DFT results

nitrogen–bismuth neutral-atom pair in isolation, unrestricted formalism, lowest electronic state obtained by scalar-relativistic ωB97M-V (remark: unlike r2SCAN's) => difference between the numbers of majority- and minority-spin electrons at 0.45 Å 0.00, difference between the numbers of majority- and minority-spin electrons at 0.5 Å 0.00
an isolated pair of neutral Na and Sn atoms, lowest electronic state found, spin-unrestricted by scalar-relativistic Hartree-Fock (remark: unlike r2SCAN's) => difference between the numbers of majority- and minority-spin electrons at 0.9 Å 3, difference between the numbers of majority- and minority-spin electrons at 1 Å 3
selenium–indium neutral-atom pair in isolation, unrestricted formalism, lowest electronic state obtained by scalar-relativistic r2SCAN => difference between the numbers of majority- and minority-spin electrons at 0.8 Å 1, difference between the numbers of majority- and minority-spin electrons at 0.9 Å 1, difference between the numbers of majority- and minority-spin electrons at 1 Å 1, difference between the numbers of majority- and minority-spin electrons at 1.1 Å 1, difference between the numbers of majority- and minority-spin electrons at 1.2 Å 1, difference between the numbers of majority- and minority-spin electrons at 1.3 Å 1
boron–bismuth neutral-atom pair in isolation, unrestricted formalism, lowest electronic state obtained by scalar-relativistic LDA (remark: unlike r2SCAN's) => difference between the numbers of majority- and minority-spin electrons at 1.8 Å 0.00
potassium–scandium neutral-atom pair in isolation, unrestricted formalism, lowest electronic state obtained by scalar-relativistic LDA (remark: unlike r2SCAN's) => difference between the numbers of majority- and minority-spin electrons at 0.25 Å 0.00, difference between the numbers of majority- and minority-spin electrons at 0.5 Å 2
ruthenium–platinum neutral-atom pair in isolation, unrestricted formalism, lowest electronic state obtained by scalar-relativistic ωB97M-V (remark: unlike r2SCAN's) => difference between the numbers of majority- and minority-spin electrons at 0.45 Å 0.00, difference between the numbers of majority- and minority-spin electrons at 1.8 Å 2
an isolated pair of neutral K and In atoms, lowest electronic state found, spin-unrestricted by scalar-relativistic LDA (remark: unlike r2SCAN's) => difference between the numbers of majority- and minority-spin electrons at 0.45 Å 0.00, difference between the numbers of majority- and minority-spin electrons at 0.5 Å 2
an isolated pair of neutral Fe and Ga atoms, lowest electronic state found, spin-unrestricted by scalar-relativistic r2SCAN => difference between the numbers of majority- and minority-spin electrons at 0.6 Å 1, difference between the numbers of majority- and minority-spin electrons at 0.7 Å 1, difference between the numbers of majority- and minority-spin electrons at 0.8 Å 1, difference between the numbers of majority- and minority-spin electrons at 0.9 Å 1, difference between the numbers of majority- and minority-spin electrons at 1 Å 1, difference between the numbers of majority- and minority-spin electrons at 1.1 Å 1
thallium–bismuth neutral-atom pair in isolation, unrestricted formalism, lowest electronic state obtained by scalar-relativistic r2SCAN => difference between the numbers of majority- and minority-spin electrons at 0.5 Å 2, difference between the numbers of majority- and minority-spin electrons at 0.6 Å 2, difference between the numbers of majority- and minority-spin electrons at 0.7 Å 2, difference between the numbers of majority- and minority-spin electrons at 0.8 Å 2, difference between the numbers of majority- and minority-spin electrons at 0.9 Å 2, difference between the numbers of majority- and minority-spin electrons at 1 Å 0.00
cesium–gold neutral-atom pair in isolation, unrestricted formalism, lowest electronic state obtained by scalar-relativistic r2SCAN => difference between the numbers of majority- and minority-spin electrons at 1.5 Å 0.00, difference between the numbers of majority- and minority-spin electrons at 1.6 Å 0.00, difference between the numbers of majority- and minority-spin electrons at 1.8 Å 0.00, difference between the numbers of majority- and minority-spin electrons at 2 Å 0.00, difference between the numbers of majority- and minority-spin electrons at 2.2 Å 0.00, difference between the numbers of majority- and minority-spin electrons at 2.4 Å 0.00
gallium–tungsten neutral-atom pair in isolation, unrestricted formalism, lowest electronic state obtained by scalar-relativistic MP2 (remark: unlike r2SCAN's) => difference between the numbers of majority- and minority-spin electrons at 1.1 Å 1
an isolated pair of neutral Mo and Re atoms, lowest electronic state found, spin-unrestricted by scalar-relativistic LDA (remark: unlike r2SCAN's) => difference between the numbers of majority- and minority-spin electrons at 0.8 Å 1
an isolated pair of neutral Ti and Ta atoms, lowest electronic state found, spin-unrestricted by scalar-relativistic MP2 (remark: less sure, as one determinant describes the pair poorly; unlike r2SCAN's) => difference between the numbers of majority- and minority-spin electrons at 1.8 Å 1
nitrogen–scandium neutral-atom pair in isolation, unrestricted formalism, lowest electronic state obtained by scalar-relativistic PBE0 (remark: the basis may hold a barely bound electron too tightly; unlike r2SCAN's) => difference between the numbers of majority- and minority-spin electrons at 0.5 Å 2
an isolated pair of neutral Mo and I atoms, lowest electronic state found, spin-unrestricted by scalar-relativistic ωB97M-V (remark: unlike r2SCAN's) => difference between the numbers of majority- and minority-spin electrons at 1.6 Å 3, difference between the numbers of majority- and minority-spin electrons at 1.8 Å 3
an isolated pair of neutral Li and Y atoms, lowest electronic state found, spin-unrestricted by scalar-relativistic r2SCAN => difference between the numbers of majority- and minority-spin electrons at 0.1 Å 4, difference between the numbers of majority- and minority-spin electrons at 0.125 Å 4, difference between the numbers of majority- and minority-spin electrons at 0.15 Å 4, difference between the numbers of majority- and minority-spin electrons at 0.2 Å 4, difference between the numbers of majority- and minority-spin electrons at 0.25 Å 4, difference between the numbers of majority- and minority-spin electrons at 0.3 Å 4
oxygen–arsenic neutral-atom pair in isolation, unrestricted formalism, lowest electronic state obtained by scalar-relativistic Hartree-Fock (remark: unlike r2SCAN's) => difference between the numbers of majority- and minority-spin electrons at 0.25 Å 3, difference between the numbers of majority- and minority-spin electrons at 0.6 Å 3
manganese–hafnium neutral-atom pair in isolation, unrestricted formalism, lowest electronic state obtained by scalar-relativistic Hartree-Fock (remark: unlike r2SCAN's) => difference between the numbers of majority- and minority-spin electrons at 1.8 Å 3
titanium–lanthanum neutral-atom pair in isolation, unrestricted formalism, lowest electronic state obtained by scalar-relativistic r2SCAN => difference between the numbers of majority- and minority-spin electrons at 0.8 Å 1, difference between the numbers of majority- and minority-spin electrons at 0.9 Å 1, difference between the numbers of majority- and minority-spin electrons at 1 Å 1, difference between the numbers of majority- and minority-spin electrons at 1.1 Å 1, difference between the numbers of majority- and minority-spin electrons at 1.2 Å 3, difference between the numbers of majority- and minority-spin electrons at 1.3 Å 3
an isolated pair of neutral He and Co atoms, lowest electronic state found, spin-unrestricted by scalar-relativistic r2SCAN => difference between the numbers of majority- and minority-spin electrons at 1.5 Å 3, difference between the numbers of majority- and minority-spin electrons at 1.6 Å 3, difference between the numbers of majority- and minority-spin electrons at 1.8 Å 3, difference between the numbers of majority- and minority-spin electrons at 2 Å 3, difference between the numbers of majority- and minority-spin electrons at 2.2 Å 3, difference between the numbers of majority- and minority-spin electrons at 2.4 Å 3
nitrogen–hafnium neutral-atom pair in isolation, unrestricted formalism, lowest electronic state obtained by scalar-relativistic Hartree-Fock (remark: unlike r2SCAN's) => difference between the numbers of majority- and minority-spin electrons at 0.4 Å 3, difference between the numbers of majority- and minority-spin electrons at 0.9 Å 3
vanadium–lanthanum neutral-atom pair in isolation, unrestricted formalism, lowest electronic state obtained by scalar-relativistic r2SCAN => difference between the numbers of majority- and minority-spin electrons at 0.3 Å 0.00, difference between the numbers of majority- and minority-spin electrons at 0.35 Å 0.00, difference between the numbers of majority- and minority-spin electrons at 0.4 Å 4, difference between the numbers of majority- and minority-spin electrons at 0.45 Å 0.00, difference between the numbers of majority- and minority-spin electrons at 0.5 Å 0.00, difference between the numbers of majority- and minority-spin electrons at 0.6 Å 0.00
argon–nickel neutral-atom pair in isolation, unrestricted formalism, lowest electronic state obtained by scalar-relativistic LDA (remark: unlike r2SCAN's) => difference between the numbers of majority- and minority-spin electrons at 2 Å 0.00, difference between the numbers of majority- and minority-spin electrons at 2.2 Å 0.00
scandium–strontium neutral-atom pair in isolation, unrestricted formalism, lowest electronic state obtained by scalar-relativistic r2SCAN => difference between the numbers of majority- and minority-spin electrons at 2.2 Å 3, difference between the numbers of majority- and minority-spin electrons at 2.4 Å 3